Simulation summary

Ca2AlO3Cl (P4/nmm) was studied in r2SCAN+U, at the ground state's structure, where its estimated depth of the Eu²⁺ 5d level below the conduction band minimum equals 0.44 eV.

γ-calcium orthosilicate was studied in r2SCAN+U, at the ground state's structure, where its estimated depth of the Eu²⁺ 5d level below the conduction band minimum equals 0.83 eV.